The reaction H2 → H* + H* (dissociative adsorption) on bare, siloxane-bridged (0001) surface of α-quartz SiO<sub>2</sub> (1.44 nm² cell) was studied in HSE06-D3(BJ)//r2SCAN+rVV10 (remark: not checked against measurements; another bond may react more easily; may be largely strain), where its ΔE<sub>rxn</sub> (separated reactants → product) equals 2.37 eV. the SiH<sub>3</sub>CH<sub>3</sub>* → CH<sub>3</sub>* + SiH<sub>3</sub>* step on Si-terminated tetragonal-phase MoSi<sub>2</sub>(112) at a C<sub>6</sub>H<sub>6</sub> pre-coverage of 1.8 nm⁻² (1.65 nm² cell) was studied in r2SCAN+rVV10//rev-vdW-DF2 (remark: not checked against measurements; an adsorbed state may be short-lived), where its reaction energy with each species adsorbed separately equals -0.59 eV. Within HSE06-D3(BJ)//r2SCAN+rVV10 with a ωB97M-V cluster correction, the etch step (*C)3Si• + CF3I(g) → (*C)3SiI + CF3(g) (the dangling bond taking I from CF3I) on H-terminated 4H-SiC(0001) (one H per surface Si atom) (0.98 nm² cell) (remark: not checked against measurements; on the hexagonally stacked one of this polytype's two terraces) is found to have a ΔE<sub>rxn</sub> with reactants and products at infinite separation of -1.29 eV, a reaction energy before product desorption (relative to isolated reactants) of -1.37 eV and an energy required to desorb the volatile reaction product of 0.08 eV. the reaction Ta(CH3O)4(NH3)* → Ta(CH3O)4* + NH3* on N-terminated ε-TaN(10-11) was studied in rev-vdW-DF2 (remark: this method puts whole depositions too far uphill), where its reaction energy with each species adsorbed separately equals -0.99 eV.